At the GGA-PBEsol level, GdYP2 (R-3m) shows a density of states within about 0.2 eV of the Fermi level of 0.110 states/eV per atom, a spin polarisation near the Fermi level of 21.78 % and a largest spin moment on one atom of 6.960 μB.